Calculations on Mo(NH3)(PF3)4 adsorbed on the Mo/N-terminated (001) surface of β-Mo2N with RPBE//rev-vdW-DF2 (remark: the same calculation in rev-vdW-DF2 missed its lab check; some starts fell apart, so it may be short-lived) yield a formation energy referenced to solid Mo and gas-phase HF, PH3, NH3 and H2 of -5.15 eV.
With r2SCAN with HSE06 band edges, we obtain for Sr on Zn's site in Zn4SeS3 in P-43m (an ordered alloy, in the growth that favours it most, with chemical potentials relative to the elements of -4.72 eV for Sr and -1.7 eV for Zn) (remark: not converged with the cell's size; not checked against measurements) a formation energy at the VBM for charge state +2 of 2.39 eV, a formation energy at the VBM for charge state 0 of 1.87 eV, a formation energy at the VBM for charge state -1 of 5.79 eV and a formation energy (EF = Eg/2) of 1.87 eV.
With harmonic transition-state theory on RPBE//rev-vdW-DF2, we obtain for the elementary step CH2OH* → CH2* + OH* over Al/Cu-terminated CuAl2(101) (θ phase) a log10 of the forward rate constant in s⁻¹ at 200 °C of 8.2, a log10 of the forward rate constant in s⁻¹ at 300 °C of 9.2, a log10 of the forward rate constant in s⁻¹ at 400 °C of 9.9 and a log10 of the reverse reaction rate per site in s⁻¹ at unit coverages and 300 °C of -1.5.
With r2SCAN with a full core hole, we obtain for an O atom (neighbours In at 2.08 Å (which has 5 O), In at 2.09 Å (5 O), In at 2.15 Å (5 O)) in non-crystalline In-Ga oxide of metal composition In:Ga = 1:2 (quenched structure 3, no defects, broadening of 1 eV, energy axis shifted so the ZnO peak matches experiment) (remark: not checked against measurements; a learned potential made the glass) a maximum cross-section σ_max of the 1st of 4 O K-edge absorption peaks of 1.09 Mb, a σ_abs at O K-edge peak 2 of 4 of 0.62 Mb, an O K-edge absorption cross section at the 3rd of 4 peaks of 0.66 Mb and a σ_peak (O K-edge, peak 4 of 4) of 0.40 Mb.
With r²SCAN, we obtain for the F-decorated N vacancy close to the interface of Si3N4 on Si(001) (3.7 Å from interface 1 on the amorphous Si3N4 side) (remark: one site in one model; a metastable level in HSE06; the same calculation in HSE06 missed its lab check) an energy of the +2/+1 charge transition level above the valence-band maximum of silicon of 0.60 eV.
With binary-encounter-Bethe (BEB) theory on G0W0 levels//ωB97X-D3(BJ), we obtain for gaseous TaCl2(OEt) (name: dichloro(ethoxo)tantalum) (remark: not checked against measurements; spin-contaminated) an electron-impact ionisation rate coefficient for Maxwellian electrons at kT = 2 eV of 1.4e-15 m³/s, an electron-impact ionisation rate coefficient for Maxwellian electrons at kT = 3 eV of 7.2e-15 m³/s, an electron-impact ionisation rate coefficient for Maxwellian electrons at kT = 5 eV of 3.5e-14 m³/s and an electron-impact ionisation rate coefficient for Maxwellian electrons at kT = 10 eV of 1.5e-13 m³/s.
With ωB97M-V//ωB97X-D3(BJ), we obtain for gaseous Ta(CH2SiMe3)Cl3 (name: trichloro(trimethylsilylmethyl)tantalum) (remark: not checked against measurements; a ground state's spin is unsure) an electron affinity E(optimized neutral) − E(optimized anion) of 1.52 eV.
Calculations on the gas-phase ligand exchange RuCl4 + AlI3 → RuCl3I + AlClI2 with PBE0-D3(BJ)//ωB97X-D3(BJ) (remark: not checked against measurements; a ground state's spin is unsure) yield a 298 K reaction enthalpy of -47.3 kJ/mol.
Calculations on the reaction Si-H* + Ga(NMe2)3 → Si-Ga(NMe2)2* + HNMe2 (ligand exchange on a hydrogen-ended surface) on Si(100)-(2×1), with one H on each dimer atom (1.18 nm² cell) with HSE06-D3(BJ)//r2SCAN+rVV10 (remark: not checked against measurements) yield an energy change on reactant adsorption (adsorbed minus separated) of -0.77 eV, an E(separated products) − E(separated reactants) of -0.90 eV, an energy of the adsorbed products relative to the separated reactants, prior to desorption of -1.84 eV and a desorption energy of the gaseous byproduct of 0.94 eV.
With r2SCAN+rVV10 with HSE06 band edges, we obtain for iron on the molybdenum site (FeMo) in 2H-MoSe2 (remark: a further charge may be stable; a charge may not be stable; this method missed its lab check) a lowest stable charge state q of -2 e.
Calculations on a C atom (bonded to 3 H and C; one of 4 alike) of intact adsorbed SiH2(NEt2)2 on clean Ir(111) (coverage 0.63 × 10¹⁴ cm⁻²) with r2SCAN on r2SCAN+rVV10 geometries (remark: at best metastable, as a reacted form is lower) yield a C Bader charge (ground state) of -0.03 e, a q_Bader(C) with the core hole (hole charge included) of -1.12 e, a core-hole-induced increase in the adsorbate's Bader electron count (overestimates CT) of 0.39 and a spread of the C 1s initial-state shifts across like atoms (highest minus lowest) of 0.25 eV.
With HISS, we obtain for N-on-O substitutional defect near the amorphous Al2O3/amorphous In3GaZn2O8 heterointerface (interface 1, depth 6.9 Å into a-In3GaZn2O8, CN(Ga) = 1, CN(In) = 1, CN(Zn) = 2) (remark: one site in one model; a metastable level in HSE06; the glass itself may hold the carrier; includes a wider rearrangement of the stack; not converged with the cell's size; the same calculation in HSE06 missed its lab check) a trap energy ET − EV for the +3/+2 transition, with respect to the a-In3GaZn2O8 valence band of 2.29 eV, a trap energy ET − EV for the +2/+1 transition, with respect to the a-In3GaZn2O8 valence band of 2.62 eV and a trap energy ET − EV for the +1/0 transition, with respect to the a-In3GaZn2O8 valence band of 2.58 eV.